Simulation summary

Crystal	Space group	Case	Method	Remark	Result
L12 Pt3In	-	(111) facet, film thickness 4.6 Å	TM	doubtful	DOS within ~0.2 eV of E_F 1.041 states/eV per atom
Al4 Ga1 N2 P3	I-4m2, tetragonal	(100) facet, film thickness 3.6 Å	HSE06 hybrid DFT	-	theoretical minimum direct energy gap 2.091 eV
intermetallic Sr4Ca3Au2	C2/m, monoclinic	(010) facet, film thickness 8.3 Å	BEEF-vdW	-	work function φ 2.8 eV
Cs2TeCl4Br2	I4/mmm	neutral Cs vacancy, 36-atom cell	r2SCAN meta-GGA	-	mean outward displacement of first-shell atoms from the defect site 0.051 Å; maximum change in position of a host atom 0.087 Å
RuCu2Al6	P-3m1	(10-11) surface, 9.9 Å film	optB88-vdW	-	work function φ 4.1 eV
intermetallic FeCoSn4	I422, tetragonal	neutral cobalt vacancy, 24-atom host supercell	PBEsol+DMFT	-	maximum dynamically screened moment of a d shell in the paramagnetic state 1.569 Bohr magnetons; largest unscreened (instantaneous) d-shell local moment 2.179 Bohr magnetons
intermetallic YSc4	I4/mmm, tetragonal	neutral scandium vacancy (next to 12 Sc), Y-rich environment, 25 atoms per supercell	HSE06 hybrid DFT	doubtful: it includes the strain energy of another functional's geometry	E_form 1.8 eV
Mg4RhCu3	P4/mmm	neutral Mg-on-Cu antisite (site 1 of 3), 32-atom cell, from the pure elements	PET-MAD-S 1.6 (machine-learned potential)	-	E_form 0.5 eV
Cu2InAlSSe3	P1	Cl substituting for S, 1 in 4	r2SCAN+D4	-	theoretical max. energy gap near E_F 0.480 eV; theoretical occupied-unoccupied gap 0.000 eV
cobalt rhodium zinc boride Co3Rh5Zn4B4	P1, triclinic	-	PET-OMat-S (machine-learned potential)	-	formation energy -0.3 eV/atom
intermetallic YPd5Al2	Fmmm, orthorhombic	gallium at the aluminum position, 1 out of 8	N12	doubtful	DOS within ~0.4 eV of E_F 0.279 states/eV per atom
pyrochlore In2Ge2O7	-	phosphorus at the indium position, 1 out of 8	HSE06 hybrid DFT	doubtful: it includes the strain energy of another functional's geometry	ΔE_sub 2.1 eV
ordered Hf0.5Ti1.5Ga	Pmc2_1, orthorhombic	neutral titanium-on-gallium antisite defect (next to 1 Hf and 8 Ti), 24-atom host supercell	HSE06 hybrid DFT	-	DOS within ~0.4 eV of E_F 0.717 states/eV per atom
TlIn4I5	R-3m	-	r2SCAN meta-GGA	-	length of lattice vector a 4.945 Å; unit cell dimension c 60.52 Å
intermetallic W7Ag	Cmmm, orthorhombic	(010) facet, film thickness 4.4 Å	HSE06 hybrid DFT	-	theoretical band gap 0.0 eV
KCN	Pmmn	(001) surface, 21.1 Å film	PET-OMAD-S (machine-learned potential)	-	γ_surf 0.3 J/m²
intermetallic V2Co5Ni	I4/mmm, tetragonal	-	r2SCAN meta-GGA	doubtful	ρ 8.716 g/cm³; mean NN distance 2.481 Å; length of lattice vector a 4.961 Å; unit cell dimension c 7.047 Å; mean interatomic distance between cobalt and its 12 nearest neighbouring atoms 2.484 Å; mean interatomic distance between nickel and its 12 nearest neighbouring atoms 2.484 Å
intermetallic BaPd2Al9	P6/mmm, hexagonal	nickel at the palladium position, 1 out of 4	BLYP	-	DOS within ~0.4 eV of E_F 0.350 states/eV per atom
intermetallic NbCo4Ni	F-43m, cubic	neutral nickel-on-cobalt antisite defect, 24-atom host supercell	DFT-LDA	-	DOS within ~0.4 eV of E_F 1.538 states/eV per atom; spin polarisation in the vicinity of the Fermi level -50.06 %; total spin moment per cell 14.34 Bohr magnetons; largest on-site spin moment 0.980 Bohr magnetons
Mg2 Se3 Te3 Zn4	Cm, monoclinic	neutral tellurium-on-selenium antisite defect (site 3 of 3), 36-atom host supercell	r2SCAN+D4	-	theoretical max. energy gap near E_F 1.878 eV; theoretical occupied-unoccupied gap 1.878 eV
SnHfNb2S8	P2/m	neutral Nb vacancy (site 1 of 2), 24-atom cell	HSE06+D3(BJ)	doubtful: the cell, or its vacuum, may be too small for this result	DOS within ~0.4 eV of E_F 0.328 states/eV per atom
hafnium nickel silicide HfNiSi3	Cmmm, orthorhombic	(100) facet, film thickness 7.7 Å	vdW-DF2	-	DOS within ~0.2 eV of E_F 0.375 states/eV per atom
lanthanum zinc nitride LaZn3N3	P6_3/mmc, hexagonal	aluminum at the zinc position (4-fold site), 1 out of 18	WC	doubtful: it includes the strain energy of another functional's geometry	ΔE_sub -1.4 eV
lanthanum iron germanide LaFeGe3	I4mm, tetragonal	(100) facet, film thickness 4.3 Å	AM05	doubtful: it includes the strain energy of another functional's geometry	γ_surf 1.2 J/m²